Calculated properties

| compound | system | method | remark | minimum E_seg with respect to an equivalent bulk NiAl site (negative if bound) [eV] |
|---|---|---|---|---|
| CsCl-type NiAl Σ9 (221)[1-10] symmetric tilt grain boundary with interstitial H | 1.35 at/nm² of solute | r2SCAN | not checked against measurements; a lower structure may exist | -0.57 |